With r2SCAN+SOC, we obtain for Ti2Ru2CN (Imm2) a density of states within about 0.2 eV of the Fermi energy of 0.575 states/eV per atom.

Calculations on gamma′-Ni₄N (biaxial ε∥ = +2.4%, (001) plane) with DFT (r2SCAN) (remark: doubtful: the cells may be in different spin or electronic states, so their differences needn't come from the stated change) yield a density of states within about 0.2 eV of the Fermi energy of 1.086 states/eV per atom, a near-EF spin polarization of -68.60 %, a highest spin magnetic moment among all atomic sites of 1.046 μ_B, an energy difference ΔE with respect to the unstrained lattice of 1.246 meV per atom and an average in-plane normal stress (+ tensile, − compressive) of 7.063 GPa.

Calculations on HfTi₂N₂ (Immm) (2.5 GPa) with hybrid DFT (HSE06) yield a density of states within about 0.2 eV of the Fermi energy of 0.276 states/eV per atom.

With r2SCAN+SOC, we obtain for VTi₂Se₄Te₂ (C2/m) a density of states within about 0.2 eV of the Fermi energy of 0.448 states/eV per atom, a highest spin magnetic moment among all atomic sites of 1.629 μ_B and a maximum on-site orbital magnetic moment (absolute value) of 0.030 μ_B.

With DFT (LDA), we obtain for TiPtAu₂ (P4/mmm) a density of states within about 0.2 eV of the Fermi energy of 1.453 states/eV per atom, a Fermi-surface average of vF of 1.897 10⁵ m/s, a near-EF spin polarization of 38.71 % and a highest spin magnetic moment among all atomic sites of 0.628 μ_B.

With r2SCAN+SOC, we obtain for RuIr₃ (Pm3̄m) a density of states within about 0.2 eV of the Fermi energy of 0.912 states/eV per atom, a Fermi-surface average of vF of 6.130 10⁵ m/s and a relative total energy (I4/mmm phase taken as zero) of 1.21 meV per atom.

With DFT (LDA), we obtain for Mo₂Co (I4/mcm) a density of states within about 0.2 eV of the Fermi energy of 1.063 states/eV per atom.

With DFT (r2SCAN), we obtain for Ca₂Ni₃P₄ (P4̄m2) a density of states within about 0.2 eV of the Fermi energy of 0.443 states/eV per atom.

Calculations on AuNi₂In (I4̄m2) with LAK yield a density of states within about 0.2 eV of the Fermi energy of 0.560 states/eV per atom and a Fermi-surface average of vF of 4.929 10⁵ m/s.

With TM, we obtain for Y2AgAuTe (P-6m2) a density of states within about 0.2 eV of the Fermi energy of 1.031 states/eV per atom.

Calculations on SrLiO₂ (P4/mmm) (in the unit cell of SrAgO₂) with PBEsol+D3(BJ) yield a density of states within about 0.2 eV of the Fermi energy of 1.218 states/eV per atom and a Fermi-surface average of vF of 1.787 10⁵ m/s.

Calculations on GaAuBi₂ (R3m) (3 GPa) with DFT (r2SCAN) yield a density of states within about 0.2 eV of the Fermi energy of 0.467 states/eV per atom and a Fermi-surface average of vF of 6.566 10⁵ m/s.

With DFT (r2SCAN), we obtain for V₂MoTe₆ (C2/m) (remark: doubtful) a density of states within about 0.2 eV of the Fermi energy of 0.332 states/eV per atom.

Calculations on YZrInAl (P4mm) with MS-B86bl yield a density of states within about 0.2 eV of the Fermi energy of 0.765 states/eV per atom and a Fermi-surface average of vF of 3.249 10⁵ m/s.

With hybrid DFT (HSE06), we obtain for InZn4Al2 (C2/m) a density of states within about 0.2 eV of the Fermi energy of 0.258 states/eV per atom.

With hybrid DFT (HSE06), we obtain for Ta2HfMoP4 (P3m1) a density of states within about 0.2 eV of the Fermi energy of 0.192 states/eV per atom.